Calculated properties

crystal & space group & system & theory & remark & result \\
\hline
bare rutile TiO2(110) & - & Si atom (in C3H9Si; bonded to 3 C, and to O of the surface) of reacted SiMe3Cl (split into C3H9Si (on O) and Cl (on Ti)), coverage 0.87 per nm² & HSE06 ΔSCF on r2SCAN+rVV10 geometries & its lab check passed, but had no case like this; other products may be lower & BE(Si 2p3/2) relative to E$_{vac}$ of the surface prior to adsorption (single-line experimental calibration) 106.17 eV \\
GaN(10$\bar{1}$0), bare before modification, with each of 1.0 N per nm² replaced by 3 F & - & 0.99 nm² cell & HSE06//r2SCAN+rVV10 & - & E$_{HOMO}$ of the slab's top half (vs. vacuum level) -7.69 eV; E$_{CBM}$ − E$_{vac}$ for the slab's top half -4.72 eV \\
Si$_{0.5}$Ge$_{0.5}$(100)(2×1) with one F per dimer atom & - & etch step H(g) → H (on its neighbour Si), with the surface's Ge-Si parted (the first reaction of H• near the Ge-Si back bond of (*Si)2GeF2; once the site has reacted with 1 F2), near the site: one Si atom starts bonded to Si at 2.35, Ge at 2.39, Ge at 2.39, Ge at 2.40 Å, 1.22 nm² cell & rev-vdW-DF2//r2SCAN+rVV10 & not checked against measurements; one random arrangement of the alloy & reaction energy with the separated reactants as the zero of energy -1.22 eV \\
rhombohedral Bi$_3$SbTe$_6$ & R$\bar{3}$m & C-for-Te substitution (CTe), an ordered alloy, on the 6c site with 3 Bi neighbours at a mean 3.07 Å & r2SCAN+rVV10 & a lower state may be missing; the spin is unsure & unpaired electron count at charge -1 1; unpaired electron count at charge -2 0.0 \\
sublimation Au2(C10H17N2)2(s) → Au2(C10H17N2)2(g) (C10H17N2 has SMILES CC1(C)CC2CC(C)(C)[N-]C2=N1) & - & molecular crystal, space group Pbca, 4 formula units per primitive cell & r2SCAN-D4//rev-vdW-DF2 & the same calculation in rev-vdW-DF2 missed its lab check on differences between like compounds & subl. enthalpy (298 K) 147.1 kJ mol⁻¹ \\
prereaction complex for gas-phase formation of Ir(HCOO)Cl2 and HCl from IrCl3 and HCOOH by protonolysis & - & in the S = 1 spin state & ωB97X-D3(BJ) & - & H–Cl separation for the bond created by the reaction 1.93 angstrom; Mayer bond order (MBO) of the H–Cl bond created during the reaction 0.23 \\
hexagonal molybdenum phosphide MoP & P$\bar{6}$m2 & Au diffusing by the vacancy mechanism, on Mo's site, paired with a vacancy of Mo & DFT (r2SCAN) & this method missed its lab check; a structure wasn't relaxed in its final electronic state; a saddle isn't fully relaxed & diffusion activation energy at constant vacancy concentration 3.47 eV \\
a-InGaO (In:Ga = 3:1) & - & In atom (bonded to 7 O; 3.30 Å from the defect) at interstitial H (charge -1; as H on metal; nearest metals In at 1.7 Å, In at 2.0 Å, In at 3.0 Å, In at 3.3 Å and In at 3.4 Å) & HSE06 on r2SCAN geometries & such values missed their lab check, which had only other elements; a learned potential made the glass; usually not the lowest form at this charge & ¹¹⁵In C_Q -185 MHz \\
ALD surface step H$_2$O$_2$* + O* → OOH* + OH* on Mo(110) with 10.7 nm⁻² of preadsorbed O & - & 1.12 nm² cell & RPBE//rev-vdW-DF2 & an adsorbed state may be short-lived; the layer has a lower arrangement that the search missed; the layer rearranges into a higher form than its reference, and a lower one may exist; only an estimate, as no saddle converged & activation barrier from reactants adsorbed at infinite separation 0.85 eV \\
wurtzite AlN & P63mc & Mn on Al's site, charge 0, spin 2, about C3v symmetry, nucleus: N with 1 Mn at 1.91 Å and 3 Al at 1.91 Å, 1.91 Å from the atom with the most spin & PBEsol on HSE06 geometries & - & a$_{iso}$(¹⁴N) -2.20 MHz; axial part b of the ¹⁴N hyperfine interaction (A∥ = a$_{iso}$ + 2b) -1.30 MHz; C$_Q$(¹⁴N) 1.65 MHz; integrated spin magnetization in the atom's Voronoi volume 0.002 electrons \\
baddeleyite-type HfO$_2$ & - & N-N pair (NO–NO), on the O site with 3 Hf neighbours at a mean 2.08 Å and the O site with 3 Hf neighbours at a mean 2.08 Å, net spin 1 μB at charge +3 and 2 μB at charge +2, in a metastable form at charge +2 & DFT (r2SCAN) & it has rearranged away from the named sites; such values missed their lab check & E$_{rel}$ (q = +3, from the q = +2 geometry) 1.32 eV; Huang–Rhys factor on the q = +3 potential energy surface, starting from the q = +2 structure 36; effective phonon energy ħΩ in charge state +3, along the +3/+2 configuration coordinate 32 meV; E$_{rel}$ (q = +2, from the q = +3 geometry) 1.32 eV; Huang–Rhys factor on the q = +2 potential energy surface, starting from the q = +3 structure 31; effective phonon energy ħΩ in charge state +2, along the +3/+2 configuration coordinate 37 meV \\
a-SiO$_2$ slab carrying 1.4 free OH per nm² of surface & - & etch step (*O)2SiF2 + HF(g) + H2O(g) → (*O)SiF3 + *OH + H2O(g) (HF breaking the Si-O back bond, with H2O as the proton's relay; once the site has reacted with 1 HF), at the Si that starts bonded to F at 1.58, F at 1.58, O at 1.59 and O at 1.61 Å, whose 1.61 Å bond breaks, 1.45 nm² cell & rev-vdW-DF2//r2SCAN+rVV10 & r2SCAN+rVV10 missed its lab check on barriers; one patch of a glass that a learned potential made; one site of one small amorphous model; the surface is metastable, as it has a lower form & forward barrier from the adsorbed state 1.04 eV; transition-state energy relative to the separated reactants -0.22 eV; backward activation energy E$_a$,b (adsorbed products as reference) 1.18 eV \\
monoclinic ZrO2 & P21/c & Ta on Zr's site, net spin 0 μB at charge +1 and 1 μB at charge 0 & hybrid DFT (HSE06) & such energies were too low in their lab check & vertical optical ionization energy, electron to the conduction band, initial charge state 0 1.52 eV \\
amorphous indium gallium zinc oxide with an atomic ratio of In:Ga:Zn = 1:4:1 & - & metal atom (of those within 4 Å) whose 1s level changes most at an O vacancy (charge +2) & HSE06 on r2SCAN geometries & such values missed their lab check; a learned potential made the glass; most sites include a lasting rearrangement of the glass & greatest absolute value of e²qQ/h (C_Q) for ⁷¹Ga among 21 such sites occupied by gallium 64.6 MHz; site-to-site variation (1σ) in the magnitude of the ⁷¹Ga nuclear quadrupole coupling constant C_Q among 21 gallium sites 14.6 MHz; average absolute ⁷¹Ga C_Q of the 16 Ga sites with 4 O bonds 25.5 MHz; average absolute ⁷¹Ga C_Q of the 4 Ga sites with 5 O bonds 16.4 MHz \\
dissociation of adsorbed AlH(CH$_3$)$_2$ into adsorbed Al(CH$_3$)$_2$ and H on CH$_3$-precovered Al/Ir-terminated IrAl(110) (7.8 CH$_3$/nm²) & - & 1.02 nm² cell & harmonic transition-state theory on RPBE//rev-vdW-DF2 & an adsorbed state may be short-lived; the surface itself rearranges; the layer rearranges into a higher form than its reference, and a lower one may exist & log10 k$_b$ (s⁻¹ per site, unit coverages) at 300 °C -0.1 \\
gaseous VCl3(NiPr2) & - & name: trichloro(diisopropylamido)vanadium & r2SCAN-D4//ωB97X-D3(BJ) & not checked against measurements & vertical ionisation energy (VIE) 7.73 eV; EA (vertical) 1.91 eV; electron affinity E(optimized neutral) − E(optimized anion) 2.44 eV; anion vertical detachment energy 2.70 eV \\
single Fe atom adsorbed on a suspended 2H-MoSe$_2$ monolayer & - & - & hybrid DFT (HSE06) & such values missed their lab check & (1+/0) defect level above the top of the valence band 1.22 eV; (1+/0) defect level below the bottom of the conduction band 0.75 eV; vacuum-referenced (+1/0) charge transition level -4.50 eV \\
cubic ruthenium silicide RuSi & Pm$\bar{3}$m & Sc diffusing by the vacancy mechanism, on Si's site, paired with a vacancy of Si, rich limits set by the pure elements or spontaneous vacancies, ignoring other compounds & PBEsol on r2SCAN geometries & the same calculation in r2SCAN missed its lab check; diffusion in real samples may be far faster & activation energy of diffusion with equilibrium vacancies, Ru-rich 3.36 eV; activation energy of diffusion with equilibrium vacancies, Si-rich 4.28 eV \\
C & Fd-3m & Ge on C's site next to S on C's site, charge -1, spin 1/2, about Cs symmetry, nucleus: C with 4 C at 1.51 to 1.55 Å, 5.3 Å from the atom with the most spin, mean of 2 alike & DD-PBE0 on HSE06 geometries & - & isotropic ¹³C hyperfine coupling constant 19.0 MHz; ¹³C anisotropic hyperfine parameter b (A∥ = a + 2b) 1.01 MHz; integrated spin magnetization in the atom's Voronoi volume 0.011 electrons \\
one molybdenum atom adsorbed on the bare (0001) face of β-phase Si$_3$N$_4$ & - & - & r2SCAN+rVV10 & this method missed its lab check on barriers; the search for paths was incomplete; a lower route may have been missed; the surface is metastable, as it has a lower form & hopping diffusion barrier E$_{hop}$ along the lowest-barrier direction 2.583 eV \\
the gas-phase insertion SiH(CH3)3 + SiCl2 → CH3SiH(CH3)SiCl2CH3 & - & - & ωB97X-D3(BJ) & - & activation entropy at 298 K and 1 bar relative to the separated reactants on the singlet surface -177.3 J/(mol K); change in zero-point energy on going from the free reactants to the singlet transition state 4.9 kJ mol⁻¹ \\
aqueous Zr-O scission with F⁻ as the etching species (Zr(OH)$_3$-OZr(OH)$_3$ cluster for ZrO$_2$) & - & 4 further explicit waters, etchant at 1 mol/L, a path on which the metal first binds the new group & LC-ωPBE-D3(BJ)/SMD//B3LYP-D4 & this method missed its lab check; the metal has fewer neighbors than in many solids, so may react far more easily than its film; the metal may hold too few waters; ωB97M-V's barriers on metals are below measured ones; forms with a further bridge, which can be much lower, were left out & ΔG‡(25 °C, largest rise from reactants or any earlier minimum) 53.2 kJ mol⁻¹; log10(k$_{Eyring}$/s⁻¹) per bond at 25 °C with 1 mol/L etchant 3.5 \\
ring cleavage of surface-bound cyclo[C(O)CCHCH$_2$CHCCH$_2$CH$_2$] to give the open-chain species CCHCH$_2$CHCCH$_2$CH$_2$CO* on Pt(111) & - & - & r2SCAN+rVV10//rev-vdW-DF2 & not checked against measurements & ΔE$_{rxn}$ (species adsorbed separately) -0.78 eV \\
*AlH$_2$(CH$_3$) → *AlH(CH$_3$) + *H on the Al/Ru-terminated RuAl(110) facet & - & - & harmonic transition-state theory on r2SCAN+rVV10//rev-vdW-DF2 & the same calculation in rev-vdW-DF2 missed its lab check on barriers; a bond is so stretched that an adsorbate may be little more than its pieces; the slab's lower magnetic state isn't used & log10(k$_1$/s⁻¹), forward step, T = 200 °C 12.6; log10(k$_1$/s⁻¹), forward step, T = 300 °C 12.7; log10(k$_1$/s⁻¹), forward step, T = 400 °C 12.7 \\